First-principles data

| Compound | Space group | Case | Method | Remark | Result | experiment |
|---|---|---|---|---|---|---|
| perovskite lanthanum yttrium oxide | - | barium on the yttrium site (BaY), 1/8 substitution | r2SCAN meta-GGA | - | unit-cell parameter a 6.120 Å; b lattice parameter 8.660 Å; lattice parameter c 5.947 Å; mean dopant-site bond length (CN = 6) 2.584 Å; lattice volume change on a per-atom basis 3.132 % | - |
| Sr$_{2}$Sn | Pnma | - | HSE06 hybrid DFT | - | calculated lowest direct bandgap 0.601 eV | - |
| WPt4Cu3 | C2/m | neutral Pt vacancy, 32-atom cell | HSE06 hybrid DFT | - | density of states N(E) averaged over approximately E$_{F}$ ± 0.4 eV 0.371 states/eV per atom | - |
| Ti$_{6}$MoWFe$_{4}$ | I4/mmm | - | r2SCAN meta-GGA | - | density of states N(E) averaged over approximately E$_{F}$ ± 0.4 eV 0.612 states/eV per atom; enthalpy of mixing ΔH$_{mix}$ from the P4/mmm end members Ti$_{3}$MoFe$_{2}$ and Ti$_{3}$WFe$_{2}$ 2.507 meV atom⁻¹ | - |
| ordered W$_{0.25}$Mo$_{0.75}$ | Pm-3n | neutral antisite molybdenum on the tungsten sublattice (MoW), supercell size: 32 atoms | GGA-PBEsol | - | density of states N(E) averaged over approximately E$_{F}$ ± 0.4 eV 0.620 states/eV per atom | - |
| Hg$_{2}$SnGeAs$_{3}$P | P1 | - | MACE-MPA-0+D3(BJ) (machine-learned potential) | - | polycrystalline shear modulus in the Voigt-Reuss-Hill approximation 13.59 GPa; Young's modulus (Voigt–Reuss–Hill average) 37.41 GPa; highest Γ-point phonon frequency of the simulation cell 324.0 cm-1; enthalpy of mixing ΔH$_{mix}$ from the I-4 end members Hg$_{2}$SnGeAs$_{4}$ and Hg$_{2}$SnGeP$_{4}$ -2.512 meV atom⁻¹; ν$_{H}$ 0.376; speed of sound (longitudinal, polycrystalline) 3.161 km/s | - |
| Mn$_{6}$ZnGeN$_{2}$ | P4/mmm | neutral vacancy on the nitrogen sublattice (VN), 40-site supercell, all Δμ = 0 relative to the elemental phases | r2SCAN meta-GGA | - | formation energy E$_{f}$ 1.59 eV | - |
| Au$_{3}$In$_{2}$Bi$_{2}$ | C2/m | - | GGA-PBEsol | - | volume per atom 24.3 Å³ per atom | - |
| Al$_{4}$PAs$_{2}$Sb | Amm2 | tellurium on the arsenic site (TeAs), 1/12 substitution | r2SCAN meta-GGA | - | unit-cell parameter a 4.084 Å; b lattice parameter 8.168 Å; lattice parameter c 11.54 Å; mean dopant-site bond length (CN = 4) 2.719 Å; lattice volume change on a per-atom basis 1.041 % | - |
| Nb2AlC MAX phase | P63/mmc | Y substituting for Nb, 1 in 16 | mBEEF | doubtful: it includes the strain energy of another functional's geometry | substitution energy E$_{sub}$ 0.95 eV | - |
| Sr2SnO4 | Cmce | (110) surface, 7.8 Å film | GGA-PBEsol | - | electron affinity 2.61 eV | - |
| TbSeO$_{3}$Cl | Pnma | (0 1 0) face, 3.5 Å thick film | HISS | - | magnetic moment per atom 1.00 μB per atom | - |
| NbIr | Pmma | (1 0 0) face, 20.5 Å thick film | r2SCAN meta-GGA | - | γ$_{surf}$ 2.26 J/m2 | - |
| CaRuBN | P4/nmm | (1 0 0) face, 3.6 Å thick film | HSEsol | - | E$_{vac}$ − E$_{F}$ 2.87 eV | - |
| HfZrSnS$_{6}$ | - | bismuth on the tin site (BiSn) in a sheet, 1/4 substitution | GGA-PBEsol | - | calculated maximum bandgap in the neighbourhood of the Fermi energy 0.956 eV; calculated E$_{gap}$ (HOMO-LUMO) 0.000 eV | - |
| diamond (carbon) | - | - | r2SCAN meta-GGA | - | unit-cell parameter a 3.560 Å | a = 3.57 Å (diamond, natural diamond) |
| La$_{3}$SnSb$_{2}$ | Immm | (1 0 0) face, 9.0 Å thick film | HSE12s | doubtful: it includes the strain energy of another functional's geometry | γ$_{surf}$ 0.90 J/m2 | - |
| Ba2CdH6 | I4/mmm | In substituting for Cd, 1 in 5 | DFT-LDA | - | calculated maximum bandgap in the neighbourhood of the Fermi energy 0.926 eV; calculated E$_{gap}$ (HOMO-LUMO) 0.000 eV | - |
| SnSb$_{3}$ | Pmm2 | arsenic on the antimony site (AsSb) (next to 2 Sb and 4 Sn), 1/24 substitution | HSE06 hybrid DFT | doubtful: it includes the strain energy of another functional's geometry | substitution energy E$_{sub}$ -0.10 eV | - |
| ZrTa$_{2}$Pt$_{2}$Se$_{10}$ | P3m1 | - | r2SCAN+D3(BJ) | - | unit-cell parameter a 3.639 Å; lattice parameter c 29.69 Å | - |
| ordered Sn$_{0.5}$Ge$_{0.1875}$Si$_{0.3125}$ | Pm | lead on the tin site (PbSn) (site 7 of 8), 1/16 substitution | HSE06 hybrid DFT | - | density of states N(E) averaged over approximately E$_{F}$ ± 0.4 eV 0.069 states/eV per atom | - |
| Pb2O3 | R-3 | (11-20) surface, 11.5 Å film | DFT-LDA | - | electron affinity 5.17 eV | - |
| FeRh5Ga4 | P4/mmm | - | GGA-PBEsol | - | polycrystalline shear wave velocity 2.716 km/s; Debye temperature (elastic) 382.9 K | - |
| NaBiZr2O6 | R3 | Sb substituting for Bi, 1 in 4 | HSE06 hybrid DFT | - | calculated maximum bandgap in the neighbourhood of the Fermi energy 4.402 eV; calculated E$_{gap}$ (HOMO-LUMO) 4.402 eV | - |